Calculated properties

formula  symmetry  theory  volume [Å³ per atom]
magnesium cadmium sulfide (MgCd2S3)  Immm, #71  r²SCAN  20